Computed values

Calculations on MnBr2 (P-3m1, trigonal) with r²SCAN+D4 yield a mean atomic volume of 26.9 Å3/atom. With HISS, we obtain for defect chalcopyrite Ga2ZnS4 (I-4, tetragonal) (r2SCAN-optimized structure) a calculated minimum direct band gap of 4.09 eV.